Computed values

With r2SCAN, we obtain for HfPd9Zn2 (space group P4/mmm, no. 123) a cell parameter a of 3.924 angstrom and a c-axis length of 11.68 angstrom. Calculations on the Co5CuGa4 (1 1 0) surface (space group P4/mmm, no. 123) (4.0 Å thick film) with PBEsol yield a net magnetic moment μ of 0.51 μB/atom. Calculations on Ca2MgS3 (space group Immm, no. 71) with PET-OMat-S+D3(BJ) (machine-learned potential) yield a polycrystalline shear modulus in the Voigt-Reuss-Hill approximation of 43.96 GPa, a polycrystalline Young's modulus (Hill) of 107.9 GPa, a Poisson's ratio (Voigt–Reuss–Hill average) of 0.227, a polycrystalline longitudinal sound velocity of 6.809 km s⁻¹, a speed of sound (shear waves, polycrystal) of 4.045 km s⁻¹ and a θD from the mean sound velocity of 485.9 K. Calculations on the AgCd2GaS4 (1 0 0) surface (space group I-42m, no. 121) (8.6 Å thick film) with HSE12 yield a calculated band-gap energy of 2.63 eV. In experiments on bulk AgCd2GaS4 (orthorhombic, Pmn21), the optical gap is 2.15 eV (300 K). With r2SCAN, we obtain for the point defect Si_{B} in Ba2MgB2O6 (space group R-3m, no. 166) (12.5% Si substitution) (remark: doubtful) a calculated widest band gap in the vicinity of the Fermi level of 1.860 eV. With LDA, we obtain for ordered MgS0.2Se0.8 (space group Imm2, no. 44) a calculated band-gap energy of 2.40 eV. With PBEsol, we obtain for the La5PtZn4 (1 1 0) surface (space group P4/mmm, no. 123) (5.2 Å thick film) a workfunction of 2.75 eV. With HSE06, we obtain for the point defect Ca_{Mg} in MgRu2Al3 (space group P4/mmm, no. 123) (on 1 of 9 sublattice sites) (remark: doubtful) a density of states within about 0.4 eV of the Fermi energy of 0.165 states/eV per atom. Calculations on FeCoPdNi (space group P4mm) with PBEsol yield a cell parameter a of 2.558 angstrom and a c-axis length of 7.218 angstrom. With HISS, we obtain for a film with its surfaces parallel to the (100) planes of CaIrP (~8 Å thick, indexed on the ordered crystal's axes, outermost Ca replaced by Ba) a net magnetic moment μ of 0.06 μB/atom. With r2SCAN+D3(BJ)-ATM, we obtain for the neutral point defect Va_{O} (site 5 of 8) in MgV4O8 (space group Pm, no. 6) (supercell of 26 atoms) a density of states within about 0.4 eV of the Fermi energy of 0.349 states/eV per atom, a total magnetization of the cell of 12 Bohr magnetons and a largest on-site spin moment of 1.515 Bohr magnetons. With HISS, we obtain for the (110) surface of Heusler ScCu2Ga (space group Fm-3m) (10.8 Å film) a calculated band-gap energy of 0.00 eV. With r2SCAN, we obtain for Hg substituting for B (next to 2 As and 2 Sb) in B5P2As2Sb (space group Imm2) (1 in 25) (remark: doubtful: the moment doesn't fit the electron count, so bands are partly filled on this k-mesh) a total magnetization of the cell of 0.569 Bohr magnetons and a largest on-site spin moment of 0.046 Bohr magnetons. Calculations on a nanosheet of InGeS3 with r2SCAN yield a cell parameter a of 3.633 angstrom, a lattice parameter b of 12.36 angstrom and a geometric thickness (center to center of the outermost atoms) of 8.607 angstrom. Calculations on TiRu2Ni2Al3 (space group Amm2, no. 38) with optB86b-vdW yield a density of states within about 0.4 eV of the Fermi energy of 0.469 states/eV per atom. With HISS, we obtain for the Cd4HgSeTe4 (0 1 0) surface (space group Cm, no. 8) (9.1 Å thick film) a calculated min. direct gap of 2.176 eV. Calculations on Hf3CN2 (space group P4/mmm, no. 123) with r2SCAN yield a cell parameter a of 3.226 angstrom and a c-axis length of 13.71 angstrom. Calculations on the ordered Hf0.5Ti0.5B2 (1 0 0) surface (space group I-4m2, no. 119) (9.5 Å thick film) with r2SCAN yield a mean nearest-neighbor separation of 1.961 angstrom, a film thickness (nucleus to nucleus) of 8.204 angstrom and a shortest interatomic distance d_min of 1.702 angstrom. With PET-MAD-S 1.6 (machine-learned potential), we obtain for the point defect P_{Te} (8-fold site) in Ni6GeTe2 (space group I4mm, no. 107) (on 1 of 8 sublattice sites) a ΔE_sub of -1.08 eV. Calculations on the neutral point defect V_{Fe} in Fe3Ir (space group R-3m, no. 166) (supercell of 32 atoms) with PBEsol yield a density of states within about 0.4 eV of the Fermi energy of 0.946 states/eV per atom, a spin polarization near the Fermi level of -3.94 %, a total magnetization of the cell of 64.91 Bohr magnetons and a largest on-site spin moment of 2.724 Bohr magnetons. Calculations on the point defect W_{Cu} in CuAlTe2 (space group I-42d, no. 122) (on 1 of 8 sublattice sites) with PBEsol yield a total magnetization of the cell of 1.001 Bohr magnetons and a largest on-site spin moment of 0.410 Bohr magnetons. With GFN1-xTB (tight binding), we obtain for the point defect Al_{Si} in Ge5Si (space group P-6m2, no. 187) (on 1 of 8 sublattice sites) a calculated energy gap between occupied and unoccupied states of 0.000 eV. With HSE06, we obtain for In6GaAs2PSb4 (space group Cm) (remark: doubtful: it includes the strain energy of another functional's geometry) an energy of mixing ΔE_mix (reference states: In6GaAs3Sb4 and In6GaP3Sb4, both in space group Cm) of -1.239 meV/atom. Calculations on Mo substituting for W in HfWTi2O8 (space group P-4m2) (1 in 4) with r2SCAN (remark: doubtful) yield a ΔE_sub of -0.46 eV.